| Formula | Symmetry | Case | Method | Result |
|---|---|---|---|---|
| trigonal BaSb2Sr2 | #164 | - | vdW-DF3-opt1 | Debye temperature from elastic wave velocities 173.0 K |
| rhombohedral Ba2BiNbO6 | #148 | (0001) in-plane biaxial strain of -1% | r2SCAN | V/N 15.6 A^3/atom |